Within rev-vdW-DF2, an ordered monolayer of the carboxylic acid C7H5F9O2 (R-COOH → RCOO* + H*, R = 1H,1H,2H,2H-perfluorohexyl, H* on a surface anion) on bare (1̄11)-oriented monoclinic ZrO₂ surface (grafting density 2.25 molecules/nm², 1 per simulation cell) (remark: this kind of calculation missed its lab check; such tilts were far too large) is found to have an off-normal tilt of the molecular chains of 62 deg.
Within rev-vdW-DF2, an ordered monolayer of the thiol C12H26S (R-SH → RS* + H*, R = dodecyl, H* on a surface anion) on clean alpha-Al₂O₃ (11̄02) (grafting density 4.11 molecules/nm², 1 per simulation cell) (remark: this kind of calculation missed its lab check; such tilts were far too large) is found to have an off-normal tilt of the molecular chains of 46 deg.
An ordered monolayer of the thiol C12H26S (R-SH → RS* + ½ H2, R = dodecyl) on clean Ni(111) single-crystal surface (grafting density 4.81 molecules/nm², 1 per simulation cell) was studied in rev-vdW-DF2 (remark: this kind of calculation missed its lab check; such tilts were far too large), where its off-normal tilt of the molecular chains equals 33 deg.
An ordered monolayer of the carboxylic acid C11H5F17O2 (R-COOH → RCOO* + H*, R = 1H,1H,2H,2H-perfluorodecyl, H* on a surface anion) on bare β-Ga2O3(010) (1.46 molecules per nm², 1 per cell) was studied in rev-vdW-DF2 (remark: this kind of calculation missed its lab check; such tilts were far too large), where its off-normal tilt of the molecular chains equals 77 deg.
Within rev-vdW-DF2, an ordered monolayer of the phosphonic acid C10H6F17O3P (R-PO(OH)2 → RPO3H* + ½ H2, R = 1H,1H,2H,2H-perfluorodecyl) on clean Al(111) single-crystal surface (grafting density 3.63 molecules/nm², 1 per simulation cell) (remark: this kind of calculation missed its lab check; such tilts were far too large) is found to have an off-normal tilt of the molecular chains of 33 deg.
An ordered monolayer of the alcohol C10H5F17O (R-OH → RO* + ½ H2, R = 1H,1H,2H,2H-perfluorodecyl) on clean Au(111) single-crystal surface (grafting density 3.43 molecules/nm², 1 per simulation cell) was studied in rev-vdW-DF2 (remark: this kind of calculation missed its lab check; such tilts were far too large; without the herringbone reconstruction), where its off-normal tilt of the molecular chains equals 36 deg.
An ordered monolayer of the carboxylic acid C12H24O3 (R-COOH → RCOO* + ½ H2, R = 11-hydroxyundecyl) on clean Pt(111) single-crystal surface (grafting density 5 molecules/nm², 1 per simulation cell) was studied in rev-vdW-DF2 (remark: this kind of calculation missed its lab check; such tilts were far too large), where its off-normal tilt of the molecular chains equals 33 deg.
An ordered monolayer of the thiol C11H25NS (R-SH → RS* + H*, R = 11-aminoundecyl, H* on a surface anion) on unpassivated (101̄0) face of wurtzite ZnO (grafting density 2.98 molecules/nm², 1 per simulation cell) was studied in rev-vdW-DF2 (remark: this kind of calculation missed its lab check; such tilts were far too large), where its off-normal tilt of the molecular chains equals 60 deg.
An ordered monolayer of the thiol C12H26S (R-SH → RS* + ½ H2, R = dodecyl) on bare tetragonal W₂N(001), of the β-Mo₂N type (grafting density 5.46 molecules/nm², 1 per simulation cell) was studied in rev-vdW-DF2 (remark: this kind of calculation missed its lab check; such tilts were far too large), where its off-normal tilt of the molecular chains equals 23 deg.
Within rev-vdW-DF2, an ordered monolayer of the phosphonic acid C4H11O3P (R-PO(OH)2 → RPO3* + H2, R = butyl) on uncoated RuAl(110) substrate (grafting density 3.99 molecules/nm², 1 per simulation cell) (remark: this kind of calculation missed its lab check; r2SCAN+rVV10's magnetism here may be an artefact; such tilts were far too large) is found to have an off-normal tilt of the molecular chains of 47 deg.
Within rev-vdW-DF2, an ordered monolayer of the amine C18H39N (R-NH2 → RNH2*, R = octadecyl) on clean Pd(111) single-crystal surface (grafting density 3.81 molecules/nm², 1 per simulation cell) (remark: this kind of calculation missed its lab check; r2SCAN+rVV10's magnetism here may be an artefact; such tilts were far too large) is found to have an off-normal tilt of the molecular chains of 48 deg.
Within rev-vdW-DF2, an ordered monolayer of the phosphonic acid C11H25O4P (R-PO(OH)2 → RPO3H* + ½ H2, R = 11-hydroxyundecyl) on bare TiN(100) (3.74 molecules per nm², 1 per cell) (remark: this kind of calculation missed its lab check; such tilts were far too large) is found to have an off-normal tilt of the molecular chains of 50 deg.